Computed values

amorphous InGaZnO4 of low density (5.53 g/cm³), O atom (bonded to 2 In and 1 Ga; 3.23 Å from the defect) at interstitial H (charge -1; as a hydroxyl; nearest metals In at 2.5 Å, In at 2.7 Å, Ga at 2.9 Å, In at 3.0 Å and Ga at 3.0 Å); DFT-r2SCAN (remark: such values missed their lab check; a learned potential made the glass; it may ionize in a larger cell; metals trap two of the electrons, and in HSE06 such forms are almost never as stable as charge +1); C_Q(¹⁷O) 5.13 MHz; quadrupole asymmetry parameter η 0.34